Calculated properties

r2SCAN meta-GGA gives an O atom (bonded to 1 In, 1 Ga and 1 Zn; 3.72 Å from the defect) at an O vacancy (charge 0; the missing O was bonded to 1 In, 1 Ga and 1 Zn; nearest metals Zn at 1.6 Å, Ga at 1.9 Å, In at 1.9 Å, Ga at 2.6 Å and Ga at 3.0 Å) in InGaZnO4 in the amorphous state (remark: not checked against measurements; a learned potential made the glass; with the core hole its sign may differ) an O 1s XPS binding energy shift (initial-state approximation) referenced to the mean of all O sites in the defect-free film of -0.60 eV and an O 1s BE shift (initial state only, same atom, defective minus pristine) of -0.09 eV.